DFT results

r2SCAN meta-GGA run on K2Mg2O7Si2 (space group #162) finished: static dielectric constant κ = 7.7
r2SCAN+U run on CsF6FeMn (space group #74) finished: heat of formation = -2.90 eV/atom
r2SCAN meta-GGA run on CuInMgTe3 (space group #8) finished: G-modulus = 18 GPa, Young's modulus = 47 GPa
r2SCAN+U run on V3MoO6 (space group R3) finished: bulk modulus K = 216 GPa